DFT results

r²SCAN predicts that HgSeS2 (space group C2/c) has a magnetic moment per atom of 0.0 μ_B/atom. r²SCAN gives double perovskite Na2LiAlH6 a magnetic moment per atom of 0.0 μ_B/atom. PBE0 gives Cs2LiGaF6 (space group P-3m1) a magnetic moment per atom of 0.0 μ_B/atom. GGA-PBE gives HfTaMo4 (space group F-43m) a magnetic moment per atom of 0.0 μ_B/atom.